DFT results

BaGeP2Se8 (space group C2/m) by vdW-DF-cx => density of states within about 0.4 eV of the Fermi level 0.356 states/eV per atom